Hf0.5Zr0.5O2 (Pca2₁) doped with Ge at 6.25% of the cation sublattice, epitaxially strained to the (111) plane of the polar phase at 0% biaxial strain, in its own lowest-energy orientation, single Hf15Zr15Ge2O64 SQS by r2SCAN+rVV10 -> cell volume divided by the number of cation sites 33.39 Å^3, average in-plane normal stress, (σ1 + σ2)/2, tension positive -0.5 GPa
polar orthorhombic (Pca21) ZrO2 with Ga on 6.25% of the cation sites and Nb on 6.25% of the cation sites, stress-free, one quasi-random Zr28Ga2Nb2O64 cell, uniform polarization reversal with the polar and spacer layers swapping roles by r2SCAN+rVV10 (remark: the band's highest image may be no saddle; another path to the same state is lower) -> volume per cation at the transition state 35.94 Å^3, calculated electronic band gap (at the transition state) 3.99 eV
polar orthorhombic (Pca21) HfO2 with Ce on 6.25% of the cation sites, (111) film at +3% biaxial strain, one quasi-random Hf30Ce2O64 cell, uniform polarization reversal with the polar and spacer layers swapping roles by r2SCAN+rVV10 -> volume per cation at the transition state 36.05 Å^3, calculated electronic band gap (at the transition state) 2.41 eV
layered hexagonal GaN alloyed with B (8.33% of the cation sublattice), flat layers imposed, εxx = εyy = -1% referred to the wurtzite phase's (0001) plane, one SQS realization, Ga44B4N48 by r2SCAN+rVV10 -> cell volume divided by the number of cation sites 22.09 Å^3, c/a ratio 1.723, average in-plane normal stress, (σ1 + σ2)/2, tension positive -18.0 GPa
tetragonal (P42/nmc) HfO2 co-doped with 3.12 at.% Si and 3.12 at.% Sn (cation basis), no applied stress, one SQS realization with cell contents Hf30SiSnO64 by r2SCAN+rVV10 (remark: the tetragonal cell is distorted, and is tetragonal only on average) -> cell volume divided by the number of cation sites 33.10 Å^3
rock-salt Al0.67Sc0.33N with 18.8% Ti substitution and 6.25% compensating cation vacancies (both per cation site), no applied stress, one SQS realization with cell contents Al20Sc16Ti9N48 by r2SCAN+rVV10 -> cell volume divided by the number of cation sites 19.27 Å^3
antipolar Pbca-Hf0.5Zr0.5O2 with 6.25% of the host cations replaced by silicon, epitaxially strained to the (001) plane of the polar phase at +2% biaxial strain, in its own lowest-energy orientation, single Hf15Zr15Si2O64 SQS by r2SCAN+rVV10 -> cell volume divided by the number of cation sites 34.00 Å^3, average in-plane normal stress, (σ1 + σ2)/2, tension positive 7.7 GPa
zinc- and zirconium-codoped wurtzite GaN, with 4.17% and 4.17% of cation sites occupied, respectively, no applied stress, one SQS realization with cell contents Ga44Zn2Zr2N48 by r2SCAN+rVV10 -> cell volume divided by the number of cation sites 22.99 Å^3, c/a ratio 1.623, mean wurtzite internal parameter u 0.3776